Computed values

reaction Ni(CH3CH(CH2)NCHCHNCH(CH3)CH3)(iPr-dad)* → Ni(iPr-dad)* + CH3CH(CH2)NCHCHNCH(CH3)CH3* on Ni-terminated δ-Ni2Si(100) (axes b < a < c), iPr-dad: 1,4-diisopropyl-1,4-diazabutadiene
functional: RPBE//rev-vdW-DF2
remark: this method puts whole depositions too far uphill
reaction energy with each species adsorbed separately: -0.93 eV

Si(100)-2×1 with the dangling bond of every dimer atom saturated by one H, etch step (*Si)2(*SiH)SiI + HI(g) → (*Si)2SiI2 + *SiH2 (HI breaking the Si-Si dimer bond), computational cell spanning 1.18 nm² in the surface plane
functional: HSE06-D3(BJ)//r²SCAN+rVV10
remark: not checked against measurements
energy change on forming the product from the separated reactants: -0.41 eV

bare copper(111), reaction BuCHCH2 → C6H11* + H* (by C-H scission; BuCHCH2 = 1-hexene), cell footprint 0.88 nm²
functional: optB88-vdW//r²SCAN+rVV10
remark: not checked against measurements
reaction energy from the separated reactants to the adsorbed products, with the surface annealed: -0.25 eV

hydrogenated amorphous silicon carbonitride (a-SiCN:H, 39 at.% H, Si36N22C28H54 cell), reaction Si-H + H2S → Si-SH + H2 of one molecule with one Si-H bond, scissile bond 1.5 Å, one site picked for a low-lying TS, Si reaction center bound to 2 H, 1 N and 1 C, departing H bound to 1 Si
functional: r²SCAN+rVV10
remark: this method missed its lab check on reaction energies; the glass is a bond-switching model
overall reaction energy from the separated molecule and glass to the reacted glass and gaseous by-product (negative if exothermic): -0.60 eV

MoO(acac)(ad) → Mo(acac)(ad) + O(ad) on molybdenum (321), acac: acetylacetonate
functional: RPBE//rev-vdW-DF2
remark: this method puts whole depositions too far uphill
reaction energy with each species adsorbed separately: 0.39 eV

bare W(110), reaction MoCl5 → MoCl4* + Cl* at a full inhibitor layer of dichlorodimethylsilane (bound by SiMe2Cl2 → SiC2H6* + 2 Cl*; 2.0 per nm²), less one molecule per cell,, 1.48 nm² cell
functional: optB88-vdW//r²SCAN+rVV10
remark: not checked against measurements; the inhibitors move aside, over an unknown barrier
energy of the adsorbed products relative to the separated reactants: -5.69 eV

a-MoO3 with 4.1 OH/nm² (Mo native oxide model), reaction Ru(tmm)(CO)3 → Ru(tmm)(CO)2* + CO (Ru(tmm)(CO)3 = tricarbonyl(trimethylenemethane)ruthenium), cell footprint 1.46 nm²
functional: optB88-vdW//r²SCAN+rVV10
remark: not checked against measurements; may be too low, as electrons probably enter the slab's coarsely sampled conduction band; one patch of a glass that a learned potential made
energy of the adsorbed products relative to the separated reactants: 0.51 eV
overall reaction energy, separated reactants to separated products: 0.74 eV
reaction energy including product desorption, relative to the separated reactants, with the surface annealed: 0.59 eV
gaseous product desorption energy: 0.23 eV

conversion of surface-bound RhCl(PF3)2 and AlH3 into surface-bound Rh(PF3)2 and AlH3Cl on Rh(111)
functional: RPBE//rev-vdW-DF2
remark: this method puts whole depositions too far uphill
reaction energy with each species adsorbed separately: -1.19 eV

Si-rich a-SiN:H with 13 at.% H (Si52N56H16 model), reaction Si-N + H2 → Si-H + H-N of one molecule with one Si-N bond, min. found across such bonds
functional: r²SCAN on r²SCAN+rVV10 geometries
remark: the same calculation in r2SCAN+rVV10 missed its lab check on reaction energies; the glass is a bond-switching model
net reaction energy E_rxn (reference: molecule in vacuum and empty glass matrix, negative values favorable): -0.64 eV

H2O(ads) → OH(ads) + H(ads) on acetylacetonate-covered Ru(10-15) (1.8 ligands/nm²), 1.69 nm² cell, acac: acetylacetonate
functional: RPBE//rev-vdW-DF2
remark: not checked against measurements
reaction energy with each species adsorbed separately: -0.57 eV

otherwise clean Si(001)-2×1, with one As atom in the nearest like top site that isn't bonded to the site, reaction Cl* + H* → HCl(g) (recombinative desorption) at the two atoms of one dimer (Si-Cl and Si-H), 2.36 nm² cell
functional: r²SCAN+rVV10
remark: not checked against measurements
reaction energy to the separated products: 2.96 eV
reaction energy ΔE before by-product desorption, products adsorbed: 2.73 eV
ΔE_des of the gaseous product: 0.23 eV

the reaction CH3NC* → CH3* + CN* on Mo/N-terminated β-Mo2N(001)
functional: RPBE//rev-vdW-DF2
remark: not checked against measurements
reaction energy with each species adsorbed separately: -0.08 eV

reaction Co(CH3CH(CH3)NCHCHNC(CH3)CH3)(iPr-dad)* → Co(iPr-dad)* + CH3CH(CH3)NCHCHNC(CH3)CH3* on Al/Co-terminated CoAl(110), iPr-dad: 1,4-diisopropyl-1,4-diazabutadiene
functional: rev-vdW-DF2
remark: this method puts whole depositions too far uphill; the program warned about an electronic state
reaction energy with each species adsorbed separately: -0.40 eV

bare Ge(100), with buckled dimers (p(2×2)), etch step Br2(g) → 2 Br (each on 1 Ge) (Br2 breaking its Br-Br bond), 1.28 nm² cell
functional: RPBE//r²SCAN+rVV10
remark: not checked against measurements
energy change on forming the product from the separated reactants: -2.92 eV

LaAlO3 in the amorphous state, reaction La-O + HF → La-F + H-O of one molecule with one La-O bond, one representative site: d(La–O) = 2.5 Å, attacked La neighbors 6 O, leaving O neighbors 1 Al + 3 La, ∠La–O–X = 94°, 98°, 141° from this bond
functional: rev-vdW-DF2 on r²SCAN+rVV10 geometries
remark: the same calculation in r2SCAN+rVV10 missed its lab check on reaction energies; a learned potential made the glass; other bonds change too; the search is unsure in glasses with a metal; the molecule falls apart with no barrier
net reaction energy E_rxn (reference: molecule in vacuum and empty glass matrix, negative values favorable): -1.01 eV

the reaction MoO2* → MoO* + O* on Mo/Si-terminated tetragonal MoSi2(110)
functional: rev-vdW-DF2
remark: this method puts whole depositions too far uphill
reaction energy with each species adsorbed separately: 0.91 eV

SiH4(a) + Br(a) → SiH3(a) + HBr(a) on NbSi2(10-12) (Si-terminated)
functional: rev-vdW-DF2
remark: not checked against measurements
reaction energy with each species adsorbed separately: 1.25 eV

AlH3Cl* → AlH3* + Cl* on the Al-terminated RuAl(100) surface
functional: rev-vdW-DF2
remark: this method puts whole depositions too far uphill
reaction energy with each species adsorbed separately: 0.41 eV

TiN(111), with a full layer of O in the places of the next N, and H on one O in three, carrying the product of O-H* + MoO2Cl2 → O-MoO2Cl* + HCl, reaction MoO2Cl* + H2 → MoHO2* + HCl, cell footprint 0.93 nm²
functional: RPBE//r²SCAN+rVV10
remark: not checked against measurements
overall reaction energy, separated reactants to separated products: 1.19 eV

reaction Ti(CH3CH(CH3)O)* → Ti(CH3C(CH3)O)* + H* on Si-terminated C54-TiSi2(111)
functional: RPBE//rev-vdW-DF2
remark: this method puts whole depositions too far uphill
reaction energy with each species adsorbed separately: 0.86 eV

a-Si3N4 with an areal density of 4.3 per nm² for NH2 and 4.3 per nm² for NH, reaction EtOH → OEt* + H* (by O-H scission, opening one of the surface's Si-N bonds; EtOH = ethanol), cell footprint 1.16 nm²
functional: HSE06-D3(BJ)//r²SCAN+rVV10
remark: not checked against measurements; its edge-sharing tetrahedra may be unusually reactive; one patch of a glass that a learned potential made; the slab has a lower form
reaction energy from the separated reactants to the adsorbed products, with the surface annealed: -0.98 eV

the reaction ZnCl* → Zn* + Cl* on Ni(111)
functional: optB88-vdW//rev-vdW-DF2
remark: this method puts whole depositions too far uphill
reaction energy with each species adsorbed separately: -0.19 eV

*CHCHCHC → *CCHCHC + *H over Co(0001)
functional: optB88-vdW//rev-vdW-DF2
remark: not checked against measurements
reaction energy with each species adsorbed separately: -0.07 eV

CHCC(ads) → CH(ads) + C2(ads) on Al-terminated theta-CuAl2(001)
functional: RPBE//rev-vdW-DF2
remark: not checked against measurements; the surface itself rearranges
reaction energy with each species adsorbed separately: 0.03 eV